Calculated properties

VASP (PBE) gives Sn-containing Si(001) at −3% strain in equilibrium with a reservoir of Sb at Δμ = −0.39 eV a surface energy γ of 0.774 J/m^2, a clearing chemical potential of -0.811 eV and a distance in μ from phase coexistence of 0.42 eV.